Calculated properties

Sr<sub>2</sub>ZnS<sub>3</sub> (space group Pnma, orthorhombic), under biaxial strain of -1.2% in the (001) plane by AM05 => calculated minimum direct band gap 2.448 eV
Sn<sub>2</sub>STe, sheet, in-plane ε<sub>xx</sub> = ε<sub>yy</sub> = +2% by HSE06@PBE => calculated minimum direct band gap 0.962 eV
GeBi<sub>2</sub>Te<sub>4</sub>, sheet, in-plane ε<sub>xx</sub> = ε<sub>yy</sub> = +0.8% by HSE06@PBE => calculated minimum direct band gap 1.049 eV
h-ScN (space group P63/mmc) by PBEsol => calculated minimum direct band gap 1.056 eV [experiment: ScN (rock-salt, Fm-3m): smallest direct gap 2.1 eV]